First-principles data

When Mn3CuO8 [R-3m] is calculated with r2SCAN+U+rVV10, the R at λ = 450 nm is 30 %, the R at λ = 550 nm is 22 %, the R at λ = 633 nm is 24 % and the R at λ = 650 nm is 24 %.